Computed values

PBEsol gives the neutral B vacancy in B$_6$Co$_{23}$ (space group #225) (29-site supercell) an average DOS within approximately ±0.4 eV of the Fermi level of 1.132 states/eV per atom, a near-E$_F$ spin polarization of -56.33 %, a total spin magnetic moment of the cell of 29.26 μ_B and a max. atomic spin moment m$_s$ of 1.872 μ_B.
r²SCAN predicts that Al$_5$CuMo$_2$ (space group #123) has an average DOS within approximately ±0.4 eV of the Fermi level of 0.125 states/eV per atom.